Calculated properties

Within DFT-PBEsol, a neutral vacancy on the Li sublattice (VLi) in LiAg3O2 (Ibam) (24-atom simulation cell) is found to have an average outward movement of the atoms coordinating the defect site of 0.201 angstrom and a max. displacement of host atoms of 0.268 angstrom.
Within DFT-PBEsol, a neutral vacancy on the Ir sublattice (VIr) in IrCoCu2Al4 (Cmm2) (32-atom simulation cell) is found to have an average outward movement of the atoms coordinating the defect site of -0.022 angstrom and a max. displacement of host atoms of 0.095 angstrom.
Neutral antisite Sb on the Ga sublattice (SbGa) in In2GaAlSb4 (P-4m2) (32-atom simulation cell) was studied in DFT-PBE, where its average outward movement of the atoms coordinating the defect site equals 0.222 angstrom and its max. displacement of host atoms equals 0.225 angstrom.
A neutral vacancy on the In sublattice (VIn) (site 2 of 2) in ε-InSe (32-atom simulation cell) was studied in PBE+D3(BJ), where its average outward movement of the atoms coordinating the defect site equals -0.747 angstrom and its max. displacement of host atoms equals 1.347 angstrom.